r2SCAN+rVV10 predicts that a free-standing (111) film of 5 cation layers cut from polar orthorhombic (Pca21) Hf0.5Zr0.5O2 (polar axis c, Hf and Zr in alternate planes, with 1 × (O²⁻ added on the positive face and O²⁻ taken off on the negative face) per 45 Å² cell) (remark: not checked against measurements; it may have no barrier to the lower form; only metastable) has a mean cation q_Bader (cation layer 1 from the +P face) of 2.61 e, a mean cation q_Bader (cation layer 2 from the +P face) of 2.66 e, a mean cation q_Bader (cation layer 3 from the +P face) of 2.66 e, a mean cation q_Bader (cation layer 4 from the +P face) of 2.66 e and a mean cation q_Bader (cation layer 5 from the +P face) of 2.63 e. r2SCAN+rVV10 predicts that a free-standing (011) film of 8 cation layers cut from polar orthorhombic (Pca21) ZrO2 (polar axis c, 1×2 cell, with 1 × (O²⁻ added on the positive face and O²⁻ taken off on the negative face) per 76 Å² cell) (remark: not checked against measurements) has a mean cation q_Bader (cation layer 1 from the +P face) of 2.59 e, a mean cation q_Bader (cation layer 2 from the +P face) of 2.66 e, a mean cation q_Bader (cation layer 3 from the +P face) of 2.68 e, a mean cation q_Bader (cation layer 4 from the +P face) of 2.68 e, a mean cation q_Bader (cation layer 5 from the +P face) of 2.68 e and a mean cation q_Bader (cation layer 6 from the +P face) of 2.67 e.